Calculated properties

When PbSnBeSe3 in I4mm is calculated with r²SCAN+SOC (remark: doubtful: it includes the strain energy of another functional's geometry), the formation energy from the elements is -0.36 eV atom⁻¹.

When Mn6In2N in P4/mmm is calculated with PBEsol+DMFT, the calculated bandgap is 0.00 eV.

When rhombohedral SrZnGe<sub>2</sub>O<sub>6</sub> in R-3 is calculated with MACE-MPA-0 (machine-learned potential) (remark: without LO-TO splitting), the highest phonon wavenumber at q = 0 (without LO–TO splitting) is 610 cm^-1.

We ran r2SCAN on rhombohedral cobalt tin fluoride CoSnF<sub>6</sub> in R-3 and found that its magnetic moment is 0.38 μB/atom.